Formula	Space group	Theory	Hole polaron mass [m_e]
monoclinic Sr₂SiSe₂S₂	P2₁/m	r²SCAN+rVV10 and r²SCAN	1.8
Ba3Sr2Si2N6	C2/c	r2SCAN	5.0
tetragonal Ti₂RuPdSb₂	I-42d	r2SCAN	0.98
rhombohedral tricalcium uranate	R-3	r2SCAN	18
tetragonal copper tungsten selenide	P-42m	r²SCAN+rVV10 and r²SCAN	1.1
orthorhombic ZnGaON	Pmc2₁	r2SCAN	2.3
cubic LiRhO₂	-	r2SCAN	17
orthorhombic bismuth scandate	Pnma	r2SCAN	7.6
CuAu-ordered GaAlN2	P-4m2	r2SCAN	1.6
tetragonal Cu₂InAlSe₄	I-42m	r2SCAN	0.74
orthorhombic MgCdTe₂	Pmc2₁	r²SCAN+rVV10 and r²SCAN	1.4
tetragonal HgBeSe₂	I-42d	r2SCAN	0.62
monoclinic Cu₂MgSiTeSe₃	Cm	r2SCAN	0.66
orthorhombic silicon monoselenide	Cmc2₁	r²SCAN+rVV10 and r²SCAN	1.3
monoclinic La₂YInO₆	P2₁/c	r2SCAN	3.6
monoclinic Ba₃Al₂S₆	C2/c	r²SCAN+rVV10 and r²SCAN	3.8
rhombohedral LiDySe₂	R-3m	r2SCAN	1.4
monoclinic yttrium disulfide	P2₁/c	r2SCAN	0.51
demicheleite-(Br) (bismuth sulfobromide)	Pnma	r²SCAN+rVV10 and r²SCAN	1.7
triclinic Mg₄TiN₄	P-1	r2SCAN	7.8
monoclinic CuMgInTe₃	Cm	r²SCAN+rVV10 and r²SCAN	0.48
LaAgSeS	R-3m	r²SCAN+rVV10 and r²SCAN	1.9
orthorhombic Cd₂ZnS₃	Imm2	r2SCAN	0.90
orthorhombic LaCuO₃	Ama2	r2SCAN	16
trigonal W₂MoTe₄Se₂	P3m1	r²SCAN+rVV10 and r²SCAN	0.76
matlockite-type barium hydride bromide	-	r²SCAN+rVV10 and r²SCAN	2.7
Ag2Ga2TeS3	C2	r2SCAN	0.60
BaLaCuSe2S	Cmcm	r²SCAN+rVV10 and r²SCAN	1.4
KSb	P21/c	r²SCAN+rVV10 and r²SCAN	2.4
orthorhombic CaMg₃O₄	Pmmm	r2SCAN	6.9
CdZnGe2P4	I-4	r2SCAN	0.46
tetragonal AgCuGa₂Se₄	I-4	r2SCAN	0.49